Crystal  Case  Method  Remark  Result
(101) face of alpha-cristobalite SiO2 carrying 4.9 hydroxyls per square nanometre as single silanols  O atom (in H3O2Si; bonded to O and Si) of the adsorbed product of the step O-SiH3* + H2O2 → O-SiH2(OOH)* + H2 (earlier: SiH3(NiPr2) binds at O-H and loses NiPr2 as HNiPr2), surface coverage 0.61 nm⁻²  PBEsol ΔSCF on r2SCAN+rVV10 geometries  its lab check passed, but had no case like this; the product may have lower forms; less sure, as electrons probably drifted into a level that the hole pulls down  binding energy E_b of the oxygen 1s level with respect to the vacuum level of the surface without adsorbates (calibrated to one measured line) 539.21 eV; O 1s binding energy shift relative to the substrate peak 1.27 eV
hydroxylated monoclinic HfO2(-111) slab carrying 2.3 terminal OH groups, 2.3 bridging OH groups and 2.3 H2O molecules per square nanometer of surface  surface O atom (bonded to 3 Hf, and to Mg of the adsorbate; 1.8 Å below the adsorbate-free surface's top heavy atom) beside the adsorbed product of the step O-H* + MgCp2 → O-Mg(C5H5)* + CpH, surface coverage 0.76 nm⁻²  PBEsol ΔSCF on r2SCAN+rVV10 geometries  its lab check passed, but had no case like this; the product may have lower forms  binding energy E_b of the oxygen 1s level with respect to the vacuum level of the surface without adsorbates (calibrated to one measured line) 534.77 eV; O 1s binding energy shift relative to the substrate peak -0.11 eV
amorphous InGaZnO4 with a surface OH density of 6.9 nm⁻²  O atom (in C2H7OSn; bonded to H and Sn; accepting an H bond from O, donating an H bond to O) of the adsorbed product of the step O-SnMe3* + H2O → O-SnMe2(OH)* + CH4 (earlier: SnMe4 binds at O-H and loses Me as CH4), surface coverage 0.86 nm⁻²  r2SCAN ΔSCF on r2SCAN+rVV10 geometries  its lab check passed, but had no case like this; one small patch, and a learned potential made the glass; the surface is metastable, as it has a lower form; the product may have lower forms  binding energy E_b of the oxygen 1s level with respect to the vacuum level of the surface without adsorbates (calibrated to one measured line) 536.11 eV; O 1s binding energy shift relative to the substrate peak 1.56 eV; initial-state contribution to the substrate-referenced oxygen 1s binding-energy shift 0.35 eV; O 1s final-state shift vs. the substrate line 1.21 eV
bare (0001) surface of α-Al2O3  O atom (bonded to C and Ti) of intact adsorbed Ti(OMe)4, surface coverage 0.73 nm⁻²  HSE06 ΔSCF on r2SCAN+rVV10 geometries  its lab check passed, but had no case like this  binding energy E_b of the oxygen 1s level with respect to the vacuum level of the surface without adsorbates (calibrated to one measured line) 536.41 eV; O 1s binding energy shift relative to the substrate peak 1.17 eV
uncovered (111) face of In2O3 in its bixbyite form  O atom (bonded to H and C) of intact adsorbed HCOOH, surface coverage 0.56 nm⁻²  r2SCAN ΔSCF on r2SCAN+rVV10 geometries  at best metastable, as a reacted form is lower; a bond of the surface opens  binding energy E_b of the oxygen 1s level with respect to the vacuum level of the surface without adsorbates (calibrated to one measured line) 537.19 eV; O 1s binding energy shift relative to the substrate peak 2.25 eV; initial-state contribution to the substrate-referenced oxygen 1s binding-energy shift 0.08 eV; O 1s final-state shift vs. the substrate line 2.17 eV
monoclinic HfO2(010) between Mo(110) electrodes with 5.6 more O per nm²  O atom (bonded to 3 Hf at 2.04 to 2.13 Å; 2.6 Å from the defect's centre; 3.8 Å into the monoclinic HfO2(010) from the electrode's outer plane) at interstitial H (1.6 Å into the monoclinic HfO2(010) from the electrode's outer plane) in a stack  PBEsol ΔSCF on r2SCAN geometries  atoms' shifts narrowly missed their lab check; one small model of the interface; the oxide's binding energies are probably too high  O 1s BE (vs. E_F, calibrated to one measured line) 530.78 eV
bare monoclinic ZrO2(-111)  surface O atom (bonded to 2 Zr, and to Ta of the adsorbate; 0.1 Å above the adsorbate-free surface's top heavy atom) beside intact adsorbed TaCl5, coverage 0.75 per nm²  r2SCAN ΔSCF on r2SCAN+rVV10 geometries  its lab check passed, but had no case like this  binding energy E_b of the oxygen 1s level with respect to the vacuum level of the surface without adsorbates (calibrated to one measured line) 535.78 eV; O 1s binding energy shift relative to the substrate peak 0.63 eV; initial-state contribution to the substrate-referenced oxygen 1s binding-energy shift 0.58 eV; O 1s final-state shift vs. the substrate line 0.05 eV
amorphous Si2N2O with surface densities of 1.7 NH2, 3.4 OH and 3.4 NH per nm²  O atom (bonded to Si of the surface) of reacted O2 (split into O (on N) and O (on Si)), surface coverage 0.85 nm⁻²  HSE06 ΔSCF on r2SCAN+rVV10 geometries  its lab check passed, but had no case like this; one small patch, and a learned potential made the glass; the surface is metastable, as it has a lower form; other products may be lower; less sure, as electrons probably drifted into a level that the hole pulls down  binding energy E_b of the oxygen 1s level with respect to the vacuum level of the surface without adsorbates (calibrated to one measured line) 534.65 eV; O 1s binding energy shift relative to the substrate peak -1.66 eV
orthorhombic Hf0.5Zr0.5O2 between TiN(111) electrodes  added O atom (bonded to 6 Ti at 2.21 to 2.24 Å; 3.5 Å into the electrode from the electrode's outer plane that the polarization points towards) at O on N's site (3.5 Å into the electrode from the electrode's outer plane that the polarization points towards) in a stack  PBEsol ΔSCF on r2SCAN geometries  atoms' shifts narrowly missed their lab check; one small model of the interface; the stack's own moments are left out  O 1s BE (vs. E_F, calibrated to one measured line) 531.37 eV
fluorinated wurtzite ZnO(10-10) (F coverage 11.9 nm⁻²)  surface O atom (bonded to 3 Zn; 2.7 Å below the adsorbate-free surface's top heavy atom) beside intact adsorbed SiMe3(NMe2), surface coverage 0.75 nm⁻²  PBEsol ΔSCF on r2SCAN+rVV10 geometries  its lab check passed, but had no case like this; the surface is metastable, as it has a lower form; a bond of the surface opens  binding energy E_b of the oxygen 1s level with respect to the vacuum level of the surface without adsorbates (calibrated to one measured line) 536.58 eV; O 1s binding energy shift relative to the substrate peak -0.61 eV
TiN(111)/amorphous HfO2/TiN(111) with an excess of 5.2 O atoms nm⁻²  O atom (bonded to 3 Hf at 2.03 to 2.11 Å; 3.6 Å into the amorphous HfO2 from the electrode's outer plane) in a stack  LAK ΔSCF on r2SCAN geometries  atoms' shifts narrowly missed their lab check; one small model of the interface; the stack has a lower, rebuilt form; the oxide's binding energies are probably too high  O 1s BE (vs. E_F, calibrated to one measured line) 531.74 eV
O(2×1)/Mo(110) with threefold-hollow adsorption at θ_O = 0.5  O atom (in C3H7O; bonded to C, and to 3 Mo of the surface) of reacted Ti(OiPr)4 (split into C9H21O3Ti (on Mo and O) and C3H7O (on Mo)), surface coverage 0.55 nm⁻²  PBEsol ΔSCF on r2SCAN+rVV10 geometries  its lab check passed, but had no case like this; other products may be lower  O 1s core-level binding energy relative to E_F (calibrated against one experimental peak) 532.04 eV
Si0.5Ge0.5(100), with OH on each dimer's Si and H on its Ge, on alternate sides of the row  surface O atom (bonded to Si, and to Al of the adsorbate; level with the adsorbate-free surface's top heavy atom) beside the adsorbed product of the step O-H* + AlMe3 → O-AlMe2* + CH4, coverage 0.82 per nm²  PBEsol ΔSCF on r2SCAN+rVV10 geometries  its lab check passed, but had no case like this; one random arrangement of the alloy; the product may have lower forms  binding energy E_b of the oxygen 1s level with respect to the vacuum level of the surface without adsorbates (calibrated to one measured line) 535.41 eV
bixbyite-phase Y2O3(111) after hydroxylation, with 3.1 OH/nm² in bridging positions  surface O atom (bonded to 3 Y, and to Mo of the adsorbate; 0.5 Å below the adsorbate-free surface's top heavy atom) beside reacted MoO2Cl2 (split into ClMoO2 (on O and Y) and Cl (on Y)), surface coverage 0.52 nm⁻²  r2SCAN ΔSCF on r2SCAN+rVV10 geometries  its lab check passed, but had no case like this; other products may be lower  binding energy E_b of the oxygen 1s level with respect to the vacuum level of the surface without adsorbates (calibrated to one measured line) 533.67 eV; O 1s binding energy shift relative to the substrate peak 0.78 eV; initial-state contribution to the substrate-referenced oxygen 1s binding-energy shift 0.84 eV; O 1s final-state shift vs. the substrate line -0.06 eV
bare hexagonal La2O3(0001)  surface O atom (bonded to 4 La; 1.3 Å below the adsorbate-free surface's top heavy atom; one of 2 alike) beside reacted Si2Cl6 (split into Cl4Si2 (on La and O) and 2 × Cl (on La)), coverage 0.83 per nm²  HSE06 ΔSCF on r2SCAN+rVV10 geometries  its lab check passed, but had no case like this; other products may be lower; a little less sure, as it converged slowly  binding energy E_b of the oxygen 1s level with respect to the vacuum level of the surface without adsorbates (calibrated to one measured line) 532.91 eV
OH/NH-terminated β-Si3N4(0001) with 6.0 OH nm⁻² and 6.0 NH nm⁻²  surface O atom (bonded to Si, and to B of the adsorbate; accepting an H bond from N; level with the adsorbate-free surface's top heavy atom) beside intact adsorbed BF3, surface coverage 0.67 nm⁻²  r2SCAN ΔSCF on r2SCAN+rVV10 geometries  its lab check passed, but had no case like this; the surface is metastable, as it has a lower form; a bond of the surface opens  binding energy E_b of the oxygen 1s level with respect to the vacuum level of the surface without adsorbates (calibrated to one measured line) 536.88 eV
clean rutile SnO2(110)  surface O atom (bonded to H and 2 Sn; level with the adsorbate-free surface's top heavy atom) beside reacted acetylacetone (enol) (split into C5H7O2 (on Sn) and H (on O)), surface coverage 0.78 nm⁻²  PBEsol ΔSCF on r2SCAN+rVV10 geometries  its lab check passed, but had no case like this; other products may be lower  binding energy E_b of the oxygen 1s level with respect to the vacuum level of the surface without adsorbates (calibrated to one measured line) 538.36 eV; O 1s binding energy shift relative to the substrate peak 1.53 eV
clean (100) surface of copper  O atom (bonded to H and C, and to Cu of the surface; donating an H bond to O) of intact adsorbed hexafluoroacetylacetone (enol), surface coverage 0.99 nm⁻²  PBEsol ΔSCF on r2SCAN+rVV10 geometries  its lab check passed, but had no case like this  O 1s core-level binding energy relative to E_F (calibrated against one experimental peak) 532.49 eV
hydroxylated MgO(111) substrate with 13.1 × 10¹⁴ bridging OH groups/cm²  O atom (bonded to Mo; accepting an H bond from O; one of 2 alike) of intact adsorbed MoO2Cl2, surface coverage 1.09 nm⁻²  r2SCAN ΔSCF on r2SCAN+rVV10 geometries  its lab check passed, but had no case like this; a bond of the surface opens; less sure, as electrons probably drifted into a level that the hole pulls down  binding energy E_b of the oxygen 1s level with respect to the vacuum level of the surface without adsorbates (calibrated to one measured line) 534.30 eV; O 1s binding energy shift relative to the substrate peak 2.07 eV; O 1s final-state shift vs. the substrate line -1.13 eV
bare C54-TiSi2(001)  O atom (bonded to C and Si, and to Ti of the surface; one of 2 alike) of intact adsorbed Si(OEt)4, coverage 0.64 per nm²  r2SCAN ΔSCF on r2SCAN+rVV10 geometries  its lab check passed, but had no case like this; the thin slab distorts; the surface is metastable, as it has a lower form  O 1s core-level binding energy relative to E_F (calibrated against one experimental peak) 531.74 eV
bare Pt(111)  O atom (in CO; bonded to C) of reacted Mo(CO)6 (split into C5MoO5 (on Pt) and CO (on Pt)), coverage 0.94 per nm²  r2SCAN ΔSCF on r2SCAN+rVV10 geometries  its lab check passed, but had no case like this; other products may be lower  O 1s core-level binding energy relative to E_F (calibrated against one experimental peak) 532.55 eV